First-principles data

* tetragonal In3 Sb1 Se2 (211) in #139: r2SCAN+rVV10 work function φ 4.40 eV
* orthorhombic C1 Ru2 Si1 Y1 (112) in #63: DFT-r2SCAN work function φ 4.12 eV
* orthorhombic Au1 Ba1 Sn1 (110) in #44: DFT-r2SCAN work function φ 2.53 eV
* WFeB in Pnma, (210) surface: DFT-r2SCAN work function φ 4.94 eV
* monoclinic Ga2 La1 Mg3 (201) in #12: DFT-r2SCAN work function φ 3.02 eV
* tetragonal Cu1 Nb1 Si2 (113) in #129: DFT-r2SCAN work function φ 4.56 eV
* tetragonal Nb1 Ti2 Zn1 (100) in #139: r2SCAN+rVV10 work function φ 4.14 eV
* rhombohedral Mo3 Nb4 Ti1 (10-10) in #166: DFT-PBEsol work function φ 3.90 eV
* orthorhombic Al1 Mo3 Nb3 Sn1 (210) in #25: r2SCAN+rVV10 work function φ 4.41 eV
* Dy6IrSe5 in C2/m, (010) surface: DFT-r2SCAN work function φ 2.90 eV
* orthorhombic N6 Sm1 Ti4 (130) in #63: DFT-r2SCAN work function φ 2.82 eV
* orthorhombic Ga4 Mg7 Sr3 (031) in #71: DFT-r2SCAN work function φ 3.05 eV